{"formula": "uncharged aqueous species [Co(OH)2(H2O)4]", "case": "octahedral, quartet", "xc": "B3LYP-D4/C-PCM with 12 explicit outer waters", "mean bond length from Co to hydroxide [Å]": 2.029, "mean bond length from Co to water [Å]": 2.272, "mean number of hydrogen bonds donated to the outer waters": 9.5, "mean number of hydrogen bonds accepted from the outer waters": 7}